DFT results

Within r2SCAN, oxygen impurity at the CSL Σ5 (310)[001] symmetric tilt boundary in fcc aluminum (solute coverage of one atom per 1.01 nm²) (remark: not checked against measurements) is found to have an interstitial-solute surface segregation energy, bulk Al reference, as-cleaved solute position (negative for favorable segregation) of -0.21 eV.